Calculated properties

| Compound | Case | Method | Substitution energy [eV] |
|---|---|---|---|
| A15 Ti3Pt | point defect Ge(Ti), 1 out of 24 | DFT-r2SCAN | -0.12 |